Simulation summary

Ru₂CuAl₃(001) surface [Pmma, orthorhombic], 12.6 Å thick
functional: DFT-HSE06
average DOS within approximately ±0.2 eV of the Fermi level: 0.334 states/eV per atom